{"formula": "Si dangling bond (backed by two N and one O) near the interface of SiO2 on Si3N4", "case": "0.7 Å into the a-Si3N4 from interface 2", "xc": "hybrid DFT (HSE06)", "remark": "one site in one model; its depth differs with its charge; this method missed its lab check; includes rebonding", "vertical level above valence band of amorphous Si3N4 (charge 0 to +1) [eV]": -0.09, "relaxation energy after the vertical transition (charge 0 to +1) [eV]": 2.12, "mass-weighted displacement ΔQ between the charge states (+1/0) [amu^½ Å]": 9.1}